DFT results

amorphous Ga-Zn-O with Ga:Zn = 2:1, pristine, quenched model 6; HSE06 ΔSCF on r2SCAN geometries (remark: such values missed their lab check; a learned potential made the glass); shift in mean XPS binding energy difference (O 1s − Ga 2p), referenced to crystalline β-phase Ga2O3: -0.13 eV; avg. O 1s − Zn 2p BE separation shift (sample minus ZnO crystal): 0.04 eV
amorphous Ga-Zn-O with Ga:Zn = 1:2, non-defective; r2SCAN ΔSCF (remark: such values missed their lab check; a learned potential made the glass); Δ⟨EB(O 1s) − EB(Ga 2p)⟩ relative to crystalline β-Ga2O3, mean of 7 quenched samples: -0.12 eV; change in the mean binding-energy difference O 1s minus Ga 2p relative to crystalline β-Ga2O3, lowest of 7 quenched samples: -0.21 eV; change in the average core-level binding-energy difference O 1s minus Ga 2p from crystalline β-Ga2O3, maximum among 7 quenched samples: -0.02 eV; 1σ of Δ⟨EB(O 1s) − EB(Ga 2p)⟩ over 7 quenched samples: 0.07 eV; shift in mean EB(O 1s) − EB(Zn 2p) with respect to crystalline ZnO, mean over 7 quenched samples: -0.23 eV; change in mean BE difference (O 1s minus Zn 2p) relative to crystalline ZnO, lower extreme of 7 quenched samples: -0.35 eV